Y6GeTe3S2 (space group C2/m) | r²SCAN+rVV10 | absorption cross section per unit volume of a small sphere in water from 400 to 700 nm: 18 μm²/μm³ | absorption cross section per unit volume of a small sphere in water from 700 to 1350 nm: 13 μm²/μm³
WFe2Pt (space group P4/mmm) | r2SCAN meta-GGA | absorption cross section per unit volume of a small sphere in water from 400 to 700 nm: 10 μm²/μm³ | absorption cross section per unit volume of a small sphere in water from 700 to 1350 nm: 3.2 μm²/μm³
Mg2Ag2Zn (space group C2/m) | r2SCAN meta-GGA | absorption cross section per unit volume of a small sphere in water from 400 to 700 nm: 11 μm²/μm³ | absorption cross section per unit volume of a small sphere in water from 700 to 1350 nm: 4.0 μm²/μm³
YHfCu2 (space group P4/mmm) | r2SCAN meta-GGA | absorption cross section per unit volume of a small sphere in water from 400 to 700 nm: 21 μm²/μm³ | absorption cross section per unit volume of a small sphere in water from 700 to 1350 nm: 7.2 μm²/μm³
Ag4Zn (space group R-3m) | r2SCAN meta-GGA | absorption cross section per unit volume of a small sphere in water from 400 to 700 nm: 26 μm²/μm³ | absorption cross section per unit volume of a small sphere in water from 700 to 1350 nm: 1.2 μm²/μm³
YNi5Si2 (space group Immm) | r2SCAN meta-GGA | absorption cross section per unit volume of a small sphere in water from 400 to 700 nm: 21 μm²/μm³ | absorption cross section per unit volume of a small sphere in water from 700 to 1350 nm: 4.4 μm²/μm³
Ni7Au2 (space group P-31m) | r2SCAN meta-GGA | absorption cross section per unit volume of a small sphere in water from 400 to 700 nm: 18 μm²/μm³ | absorption cross section per unit volume of a small sphere in water from 700 to 1350 nm: 3.5 μm²/μm³
SrPtGaGe2 (space group I-4m2) | r2SCAN meta-GGA | absorption cross section per unit volume of a small sphere in water from 400 to 700 nm: 16 μm²/μm³ | absorption cross section per unit volume of a small sphere in water from 700 to 1350 nm: 5.7 μm²/μm³
La2Zn5Ga3 (space group Ibam) | r2SCAN meta-GGA | absorption cross section per unit volume of a small sphere in water from 400 to 700 nm: 14 μm²/μm³ | absorption cross section per unit volume of a small sphere in water from 700 to 1350 nm: 6.1 μm²/μm³
Y6As3P2Se (space group C2/m) | r2SCAN meta-GGA | absorption cross section per unit volume of a small sphere in water from 400 to 700 nm: 10 μm²/μm³ | absorption cross section per unit volume of a small sphere in water from 700 to 1350 nm: 4.6 μm²/μm³
YRu2B2 (space group I4/mmm) | r2SCAN meta-GGA | absorption cross section per unit volume of a small sphere in water from 400 to 700 nm: 14 μm²/μm³ | absorption cross section per unit volume of a small sphere in water from 700 to 1350 nm: 8.8 μm²/μm³
Hf3TaN (space group Pmn21) | r2SCAN meta-GGA | absorption cross section per unit volume of a small sphere in water from 400 to 700 nm: 14 μm²/μm³ | absorption cross section per unit volume of a small sphere in water from 700 to 1350 nm: 4.7 μm²/μm³
Y6Bi2Sb3Te (space group C2/m) | r²SCAN+rVV10 | absorption cross section per unit volume of a small sphere in water from 400 to 700 nm: 11 μm²/μm³ | absorption cross section per unit volume of a small sphere in water from 700 to 1350 nm: 4.1 μm²/μm³
SrMg11Ag (space group C2/m) | r2SCAN meta-GGA | absorption cross section per unit volume of a small sphere in water from 400 to 700 nm: 10 μm²/μm³ | absorption cross section per unit volume of a small sphere in water from 700 to 1350 nm: 2.5 μm²/μm³
YGaSn (space group I41md) | r2SCAN meta-GGA | absorption cross section per unit volume of a small sphere in water from 400 to 700 nm: 15 μm²/μm³ | absorption cross section per unit volume of a small sphere in water from 700 to 1350 nm: 5.1 μm²/μm³
Ti2Ni4Zn3 (space group C2/m) | r2SCAN meta-GGA | absorption cross section per unit volume of a small sphere in water from 400 to 700 nm: 11 μm²/μm³ | absorption cross section per unit volume of a small sphere in water from 700 to 1350 nm: 4.2 μm²/μm³